DFT results

monoclinic GaS (space group No. 12), two-dimensional crystal, 1-layer-thick film | rVV10 | electron affinity 4.04 eV
monoclinic Y6C2N (space group No. 12) | HSE06 | electronic density of states near the Fermi level (within about 0.4 eV) 0.494 states/eV per atom